First-principles data

DFT (r2SCAN) gives Si at the coincidence interface of Ir(111) with Si-terminated 3C-SiC(111) (solute at its lowest-energy site, one per 0.77 nm², with SiC strained 1.9% and 1.9% to fit a 4:3 surface-cell match at 30° rotation) (remark: an idealized interface, with no sites tried inside the SiC) a d_min(Si-Ir) at the Si solute of 2.49 angstrom, a d_min(Si-C) at the Si solute of 3.13 angstrom, a distance between the silicon solute and its closest silicon neighbor of 3.18 angstrom, a Bader charge on the Si solute atom of 1.18 e, a Hirshfeld magnetic moment of the silicon solute of 0.00 μB and a Si solute Voronoi volume of 14.4 Å3.
DFT (r2SCAN) predicts that Si at the fcc Ir Σ5 (310)[001] symmetric tilt GB (most favorable segregation site, 1 solute per 0.94 nm²) has a d_min(Si-Ir) at the Si solute of 2.33 angstrom, a Bader charge on the Si solute atom of 1.76 e and a Si solute Voronoi volume of 13.0 Å3.